GaAsO3 (R3m)
functional: r2SCAN+D3(BJ)-ATM
lowest optical phonon at the zone centre (negative if imaginary): 218.1 cm⁻¹
mean electronic relative permittivity: 3.840
long-wavelength refractive index (mean over directions): 1.960
birefringence (extraordinary less ordinary index): -0.059